Simulation summary

DFT (r2SCAN) run on TiNbO4 (space group Pmn21, no. 31) finished: E_f = -3.0 eV atom⁻¹